DFT results

Calculations on WNiP (space group P-62m, no. 189) (partner: Al(111), face: (0 0 1)) with r2SCAN+rVV10 yield a work of adhesion to Al(111) (r2SCAN+rVV10) of 4.67 J/m².